{"compound": "gas-phase dissociation AlCl2(OH2)⁻ (in loosely held pieces) → AlCl(OH2)⁻ (as loosely held pieces) + Cl", "method": "ωB97M-V//ωB97X-D3(BJ)", "remark": "not checked against measurements", "dissociation energy (T = 0 K) [eV]": 5.33}
{"compound": "gas-phase fragmentation of the ICl₃⁻ anion to ICl₂⁻ and atomic chlorine", "method": "ωB97M-V//ωB97X-D3(BJ)", "remark": "not checked against measurements", "dissociation energy (T = 0 K) [eV]": 0.85}
{"compound": "gas-phase fragmentation of the SbOBr₃⁻ anion to SbOBr₂⁻ and atomic bromine", "method": "ωB97M-V//ωB97X-D3(BJ)", "remark": "not checked against measurements", "dissociation energy (T = 0 K) [eV]": 1.15}
{"compound": "gas-phase fragmentation of the CF₃I⁻ anion to CF₂I⁻ and atomic fluorine", "method": "ωB97M-V//ωB97X-D3(BJ)", "remark": "not checked against measurements", "dissociation energy (T = 0 K) [eV]": 3.81}
{"compound": "gas-phase reaction GeH(GeH₃)⁻ → GeH + GeH₃⁻", "method": "ωB97M-V//ωB97X-D3(BJ)", "remark": "not checked against measurements", "dissociation energy (T = 0 K) [eV]": 2.19}
{"compound": "VCl₂⁺ formation from gaseous VOCl₂⁺ by neutral loss of O", "method": "ωB97M-V//ωB97X-D3(BJ)", "remark": "not checked against measurements; unsure, as CCSD(T) disagrees", "dissociation energy (T = 0 K) [eV]": 4.50}
{"compound": "the gas-phase dissociation SnH2(SiH3)⁻ → SnH2 + SiH3⁻", "method": "ωB97M-V//ωB97X-D3(BJ)", "remark": "not checked against measurements", "dissociation energy (T = 0 K) [eV]": 2.45}
{"compound": "the gas-phase dissociation MoO2Cl(OiPr)⁺ → MoO2Cl + OiPr⁺ (rearranged)", "method": "ωB97M-V//ωB97X-D3(BJ)", "remark": "not checked against measurements; the ion is at best metastable", "dissociation energy (T = 0 K) [eV]": -0.47}
{"compound": "the gas-phase dissociation PO2(OH)⁺ → PO2 + OH⁺", "method": "ωB97M-V//ωB97X-D3(BJ)", "remark": "not checked against measurements", "dissociation energy (T = 0 K) [eV]": 5.57}
{"compound": "cleavage of free SnCl₃Br⁺ into SnCl₃ and Br with the charge retained on the Br fragment", "method": "ωB97M-V//ωB97X-D3(BJ)", "remark": "not checked against measurements", "dissociation energy (T = 0 K) [eV]": 3.85}
{"compound": "the gas-phase dissociation SnHF⁺ → SnH⁺ + F", "method": "ωB97M-V//ωB97X-D3(BJ)", "remark": "not checked against measurements", "dissociation energy (T = 0 K) [eV]": 2.82}
{"compound": "gas-phase dissociation GaH3(NHMe2)⁺ (in loosely held pieces) → GaH3⁺ (as loosely held pieces) + HNMe2", "method": "ωB97M-V//ωB97X-D3(BJ)", "remark": "not checked against measurements", "dissociation energy (T = 0 K) [eV]": 3.15}
{"compound": "gas-phase dissociation HfCpBr⁻ → HfBr + Cp⁻", "method": "ωB97M-V//ωB97X-D3(BJ)", "remark": "not checked against measurements", "dissociation energy (T = 0 K) [eV]": 3.56}
{"compound": "gas-phase dissociation InCl(OMe)⁺ → InCl + OCH3⁺ (rearranged)", "method": "ωB97M-V//ωB97X-D3(BJ)", "remark": "not checked against measurements", "dissociation energy (T = 0 K) [eV]": 0.38}
{"compound": "gas-phase fragmentation of the IF₅⁻ anion to IF₄⁻ and atomic fluorine", "method": "ωB97M-V//ωB97X-D3(BJ)", "remark": "not checked against measurements; unsure, as CCSD(T) disagrees", "dissociation energy (T = 0 K) [eV]": 1.51}
{"compound": "gas-phase dissociation Si(SiMe3)F2⁻ → SiF2⁻ + SiMe3", "method": "ωB97M-V//ωB97X-D3(BJ)", "remark": "not checked against measurements", "dissociation energy (T = 0 K) [eV]": 2.70}
{"compound": "fragmentation of gas-phase C₆F₁₂O⁺ to CF₃⁺ and neutral CF₃CFC(O)CF₂CF₃", "system": "parent molecule: perfluoro(2-methyl-3-pentanone)", "method": "ωB97M-V//ωB97X-D3(BJ)", "remark": "not checked against measurements", "dissociation energy (T = 0 K) [eV]": 1.29}
{"compound": "the gas-phase dissociation Si(nBu)F2⁻ → Si(nBu)F + F⁻", "method": "ωB97M-V//ωB97X-D3(BJ)", "remark": "not checked against measurements", "dissociation energy (T = 0 K) [eV]": 3.44}
{"compound": "gas-phase dissociation acnac⁺ (rearranged) → CH3CCHC(O)CH3 + NMe⁺ (rearranged)", "system": "parent molecule: the neutral radical of the 4-methylamino-3-penten-2-onato ligand", "method": "ωB97M-V//ωB97X-D3(BJ)", "remark": "not checked against measurements", "dissociation energy (T = 0 K) [eV]": 5.64}
{"compound": "gas-phase fragmentation of the Mo(O)H₂⁻ anion to MoH₂⁻ and atomic oxygen", "method": "ωB97M-V//ωB97X-D3(BJ)", "remark": "not checked against measurements; a ground state's spin is unsure", "dissociation energy (T = 0 K) [eV]": 6.73}
{"compound": "cleavage of free AuCl₂⁺ into AuCl and Cl with the charge retained on the Cl fragment", "method": "ωB97M-V//ωB97X-D3(BJ)", "remark": "not checked against measurements; a ground state's spin is unsure", "dissociation energy (T = 0 K) [eV]": 4.51}
{"compound": "gas-phase elimination of an atomic bromine anion from WCl₂Br₂⁻ to leave WCl₂Br", "method": "ωB97M-V//ωB97X-D3(BJ)", "remark": "not checked against measurements", "dissociation energy (T = 0 K) [eV]": 2.27}
{"compound": "gas-phase dissociation B(iPr)Cl2⁻ → B(iPr)Cl + Cl⁻", "method": "ωB97M-V//ωB97X-D3(BJ)", "remark": "not checked against measurements", "dissociation energy (T = 0 K) [eV]": 1.77}
{"compound": "gas-phase reaction SiCl(NH₂)₃⁻ (weakly bound complex) → SiCl(NH₂)₂⁻ + NH₂", "method": "ωB97M-V//ωB97X-D3(BJ)", "remark": "not checked against measurements; the ion is at best metastable", "dissociation energy (T = 0 K) [eV]": 2.22}